At the dielectric-dependent PBE0 level, ZrO1.45N0.36 on top of 1L-WSe2 (remark: a learned potential made the glass; this method failed its lab check) shows a calculated insulator gap of 4.139 eV. At the dielectric-dependent PBE0 level, Al0.9Nb0.1O1.6 on top of 4H-SiC (remark: a learned potential made the glass) shows a calculated insulator gap of 6.923 eV. At the dielectric-dependent PBE0 level, amorphous Zr0.9Ti0.1O2 on GaN (remark: a learned potential made the glass) shows a calculated insulator gap of 5.527 eV. According to dielectric-dependent PBE0, Ti0.9Y0.1O1.95 on top of SiGe3 (remark: a learned potential made the glass; this method failed its lab check) has a calculated insulator gap of 4.659 eV. According to dielectric-dependent PBE0, Nb0.7Al0.3O2.2 on top of 1L-WSe2 (remark: a learned potential made the glass; this method failed its lab check) has a calculated insulator gap of 5.798 eV. According to dielectric-dependent PBE0, amorphous Ga0.6Hf0.4O1.24N0.31 on GaN (remark: a learned potential made the glass) has a calculated insulator gap of 4.632 eV. According to dielectric-dependent PBE0, Hf0.9Sr0.1O1.9 on top of 1L-MoS2 (remark: a learned potential made the glass; this method failed its lab check) has a calculated insulator gap of 6.129 eV. According to dielectric-dependent PBE0, Hf0.6Si0.4O1.22N0.52 on top of 4H-SiC (remark: a learned potential made the glass) has a calculated insulator gap of 5.153 eV.